First-principles data

Crystal & Space group & Theory & Formation energy [eV per atom] \\
\hline
LaIrPd$_2$Al$_4$ & R$\bar{3}$m, #166 & DFT-r2SCAN & -0.83 \\
SrNi$_5$Sb$_2$ & Immm, #71 & DFT-r2SCAN & -0.18 \\